Simulation summary

RbMgAgTe2 (rubidium magnesium silver telluride) (space group I-4m2, No. 119), +1% strain along the [001] axis, no transverse cell relaxation by DFT (PBEsol) (remark: without LO-TO splitting) → highest-frequency Γ mode without LO–TO splitting 253 cm⁻¹
Ti2S (titanium sulfide) (space group P63/mmc, No. 194) by r2SCAN meta-GGA (remark: without LO-TO splitting) → highest-frequency Γ mode without LO–TO splitting 358 cm⁻¹